crystal, symmetry, system, method, remark, result
rock-salt NiO, -, -, PBE, not the ground state, mean density of states in a window of roughly ±0.2 eV centred on EF 0.551 states/eV per atom
MoRu, "Amm2, No. 38", -, PBE, -, mean density of states in a window of roughly ±0.2 eV centred on EF 1.096 states/eV per atom
AsTi, "P63/mmc, No. 194", uniaxial strain ∥ [1-100]: -1%, PBE, -, mean density of states in a window of roughly ±0.2 eV centred on EF 0.462 states/eV per atom; total energy per atom referenced to zero strain 0.744 meV/atom; stress along the uniaxial loading direction (positive for tension) -1.336 GPa
CoIrSi4, "P4/mmm, No. 123", -, PBE, -, mean density of states in a window of roughly ±0.2 eV centred on EF 0.347 states/eV per atom
CoCu, Pmmn, on the lattice of PtCu, TPSS, -, mean density of states in a window of roughly ±0.2 eV centred on EF 1.003 states/eV per atom; spin polarization P close to the Fermi level -68.36 %; largest local spin magnetic moment μ_spin 1.788 μB
Au2CaIn, "Fm-3m, No. 225", in the YAu2In lattice, r2SCAN, -, mean density of states in a window of roughly ±0.2 eV centred on EF 0.348 states/eV per atom; average Fermi velocity 10.45 10⁵ m/s
NbS2, "P-3m1, No. 164", -, PBE+D3(BJ), -, mean density of states in a window of roughly ±0.2 eV centred on EF 0.541 states/eV per atom; average Fermi velocity 4.849 10⁵ m/s; G_VRH 41.67 GPa; Hill Young's modulus EH 99.02 GPa; c11 175.5 GPa; c12 33.13 GPa
AlMnSn, "P4/nmm, No. 129", -, PBE, -, mean density of states in a window of roughly ±0.2 eV centred on EF 0.482 states/eV per atom; spin polarization P close to the Fermi level 13.14 %; largest local spin magnetic moment μ_spin 2.302 μB
Se, "C2/m, No. 12", -, LDA, doubtful, mean density of states in a window of roughly ±0.2 eV centred on EF 0.210 states/eV per atom
LaPtSi, "I41md, No. 109", -, PBE, -, mean density of states in a window of roughly ±0.2 eV centred on EF 0.652 states/eV per atom
CGe5, "I-4m2, No. 119", -, PBE, -, mean density of states in a window of roughly ±0.2 eV centred on EF 0.110 states/eV per atom
D03 Cu3Sn, -, pressure: 3 GPa, WC, doubtful, mean density of states in a window of roughly ±0.2 eV centred on EF 0.211 states/eV per atom